DFT results

| compound | symmetry | system | functional | remark | result | experiment |
|---|---|---|---|---|---|---|
| SnGeO2 | P4/nmm, No. 129 | neutral Ge-on-Sn antisite, 32-atom supercell, elemental reference states | rev-vdW-DF2 | - | formation energy 0.42 eV | - |
| Ag2InSn | P21/m | - | PET-OMat-S (machine-learned potential) | doubtful: it relaxed to a cell whose proportions differ from the given one's by over 8% | formation energy 0.01 eV per atom | - |
| HfSSe | P21/m, No. 11 | free-standing 2D crystal, 2-layer | rev-vdW-DF2 | doubtful | mean electron effective mass 0.41 electron masses | - |
| SiGeN2O (100) surface | P21, No. 4 | film 9.7 angstroms in thickness | HSE06@PBE | - | ionization potential 7.74 eV | - |
| AgCuAl | P3m1, No. 156 | neutral Ag-on-Cu antisite, 27-site supercell | PBE+D3(BJ) | - | density of states within about 0.4 eV of the Fermi level 0.310 states/eV per atom | - |
| hexagonal chromium disilicide (0001) surface | - | film 8.4 angstroms in thickness | PET-OMAD-S+D3(BJ) (machine-learned potential) | - | surface energy 2.80 J/m² | - |
| CaCd2P2 | P-3m1 | Si substituting for P, 1 in 12 | DFT (LDA) | doubtful | net spin moment of the cell 0.000 μB; largest spin moment on one atom 0.000 μB | - |
| SnSi3C2Ge2 | P3m1, No. 156 | substitutional Sb impurity at the Sn site, 1 out of 4 | DFT-PBE | - | density of states within about 0.4 eV of the Fermi level 0.169 states/eV per atom | - |
| Ti2Mo2CN (100) surface | I-4m2, No. 119 | film 8.4 angstroms in thickness | DFT-PBEsol | - | density of states within about 0.2 eV of the Fermi level 0.735 states/eV per atom | - |
| BiSb3SeTe5 | Cm, No. 8 | neutral vacancy on the Te sublattice (site 2 of 5), 30-site supercell | r2SCAN+rVV10 | doubtful | calculated gap between filled and empty levels 0.186 eV | - |
| Ga2AlAs3 | Cm, No. 8 | biaxially strained by -1% in the (001) plane | HSEsol | - | calculated widest gap near the Fermi level 1.871 eV; calculated gap between filled and empty levels 1.871 eV | - |
| wurtzite ZnS | P63mc | (10-10) surface, 13.3 Å film | DFT-PBEsol | - | ionization potential 6.04 eV | ZnS (phase not stated): ionisation energy 7.5 eV |
| Cu2GaAlO4 | P-3m1, No. 164 | - | r2SCAN+D3(BJ)-ATM | - | volume 10.3 Å³ per atom | - |
| alpha-zinc diphosphide (001) surface | P43212, No. 96 | film 4.6 angstroms in thickness | DFT-PBEsol | - | mean distance to the nearest neighbour 2.215 Å; distance between the film's outermost nuclei 2.788 Å; shortest distance between two atoms 2.171 Å | - |
| hexagonal antiperovskite Ba3NSb | P63/mmc, No. 194 | - | DFT-PBE | - | lattice constant a 7.624 Å; lattice constant c 6.698 Å; density 5.396 g/cm³; mean distance to the nearest neighbour 2.910 Å; shortest distance between two atoms 2.684 Å | a = 7.534, c = 6.643 Å (2H, BaNiO3 type) |
| L12 AgPt3 | Pm-3m, No. 221 | - | r2SCAN+rVV10 | - | density of states within about 0.2 eV of the Fermi level 0.855 states/eV per atom; mean Fermi velocity 4.478 10⁵ m/s | - |